PdPtTe2 (R3m)
functional: r2SCAN+rVV10
energy of formation: -0.3 eV/atom

Ca<sub>2</sub>PI (R-3m, rhombohedral)
functional: r2SCAN+rVV10
density: 3.38 g/cm³
energy above competing phases: -67 meV/atom
cohesive energy: 4.00 eV/atom

pyrite iridium(IV) sulfide
functional: DFT-r2SCAN
remark: the magnetic order is undecided
net moment: 0.2 μB/atom

In<sub>3</sub>AsSe<sub>2</sub>S (Pmn2<sub>1</sub>, orthorhombic)
functional: HSE06+D3
net moment: 0.0 μB/atom

CdSb<sub>2</sub>S<sub>4</sub> (C2/m, monoclinic)
functional: r2SCAN+D4
density-of-states mass of the electrons: 0.60 mₑ
electrons' least distance to the next band, among the states near their edge: 0.80 eV
electron mass in the lightest direction: 0.23 mₑ
electron mass in the heaviest direction: 1.76 mₑ
electrons' distance to the next band at their edge: 1.22 eV
density-of-states mass of the holes: 3.44 mₑ

ordered Na<sub>0.5</sub>Li<sub>0.5</sub>Hg (P4/mmm, tetragonal)
functional: DFT-r2SCAN
density: 8.39 g/cm³
cohesive energy: 1.21 eV/atom
states at Fermi level: 0.34 per eV per atom

Mn2SeS (R-3m)
functional: DFT-r2SCAN
density: 4.95 g/cm³
energy above competing phases: 50 meV/atom
cohesive energy: 3.96 eV/atom

CaRh<sub>2</sub>PtB<sub>2</sub> (Cmmm, orthorhombic)
functional: r2SCAN, from the optical spectrum
plasma energy of the free electrons: 5.23 eV